Simulation summary

Within r2SCAN+U, V2P3O10 (P21/m) is found to have a largest spin magnetic moment in an atom-centered sphere of 1.86 μB.